Calculated properties

Calculations on γ-magnesium hydride (Pbcn) (uniaxial strain ∥ [010]: -1.6%) with HSE06+BSE yield a refractive index at λ = 589 nm from the Bethe–Salpeter equation of 2.196. In experiments on unstrained MgH2 (P42/mnm), the refractive index is 1.96 (at 589 nm, greatest principal value).

With DFT-PBEsol, we obtain for Rh2Co (C2/m) (remark: doubtful) a net spin moment of 0.81 μB/atom.

With MACE-MPA-0 (machine-learned potential), we obtain for O₇PbSn₂Zr (P2₁/m) a bulk modulus of 108 GPa.

With DFT-PBEsol, we obtain for aluminum titanate (Al₂TiO₅) (Pnnm) (+2% isotropic strain within the (010) plane) (remark: doubtful) a harmonic mean of the directional hole effective masses of 3.437 m₀.

With DFT-PBEsol, we obtain for CdO₄SnZn (Pmma) (uniaxial strain ∥ [001]: -3%) a calculated minimum direct band gap of 0.673 eV.

With DFT-r2SCAN, we obtain for Ag₃InO₈P₂ (C2/m) (+3% isotropic strain within the (001) plane) a harmonic mean of the directional hole effective masses of 2.561 m₀, an elastic strain energy of 6.212 meV/atom and a mean in-plane stress (negative in compression) of 2.893 GPa.

With DFT-r2SCAN, we obtain for Ni₅V (Cmmm) (uniaxial strain ∥ [001]: -3%) a DOS within ~0.2 eV of E_F of 1.055 states/eV per atom, an elastic strain energy of 5.055 meV/atom and a σ (uniaxial, tension positive) of -4.952 GPa.

Calculations on Hf₃S₄Te₂ (P-3m1) with r²SCAN+rVV10 yield a DOS within ~0.2 eV of E_F of 0.197 states/eV per atom.